Computed values

Crystal; Theory; Remark; Result
Fm-3m Ag(100) on P212121 BaSiO3(001); r2SCAN+rVV10; this method failed a lab check: work of separation; W_sep 0.550 J/m^2
β-DyH2 (111) covered by rhombohedral Sb (0001); r2SCAN+rVV10; -; "W_sep 0.829 J/m^2; shortest interfacial contact distance 3.04 angstrom; contact potential difference Φ(film) − Φ(substrate) 1.11 eV"
rhombohedral Sr2NBr (10-14) covered by cubic GaSb (110); r2SCAN+rVV10; -; "W_sep 0.606 J/m^2; shortest interfacial contact distance 1.87 angstrom; interface dipole potential step ΔV 1.65 eV"
tetragonal Ta2Si (211) covered by face-centered cubic Au (111), coincidence cell 2; r2SCAN+rVV10; -; "W_sep 3.24 J/m^2; shortest interfacial contact distance 2.38 angstrom; contact potential difference Φ(film) − Φ(substrate) 0.838 eV"
trigonal La2O3 (01-11) covered by cubic LaN (100); r2SCAN+rVV10; -; "W_sep 0.929 J/m^2; shortest interfacial contact distance 2.42 angstrom; interface dipole potential step ΔV 0.206 eV"
tetragonal CaMoO4 (001) covered by cubic GaP (110), coincidence cell 2; r2SCAN+rVV10; -; "W_sep 0.551 J/m^2; shortest interfacial contact distance 2.06 angstrom; interface dipole potential step ΔV 0.607 eV"
hexagonal CdS (10-10) covered by tetragonal Mo2N (001); r2SCAN+rVV10; this method failed a lab check: work of separation; W_sep 1.50 J/m^2
P63/m PrBr3(10-10) on R-3m RbTmS2(10-14); r2SCAN+rVV10; -; "W_sep 0.328 J/m^2; shortest interfacial contact distance 2.87 angstrom; interface dipole potential step ΔV 1.34 eV"
I4/mmm Ba3In2O6(001) on F-43m AlSb(110); r2SCAN+rVV10; -; "W_sep 1.08 J/m^2; shortest interfacial contact distance 1.76 angstrom; interface dipole potential step ΔV -1.96 eV"
tetragonal FeNi (100) covered by bcc Cr (110); r2SCAN+rVV10; -; "W_sep 4.47 J/m^2; shortest interfacial contact distance 2.36 angstrom; contact potential difference Φ(film) − Φ(substrate) 0.488 eV"
hexagonal AlN (11-20) covered by cubic FeNi3 (110); r2SCAN+rVV10; this method failed a lab check: work of separation; W_sep 2.42 J/m^2
cubic BaS (100) covered by body-centered cubic Ta (100); r2SCAN+rVV10; this method failed a lab check: work of separation; W_sep 1.12 J/m^2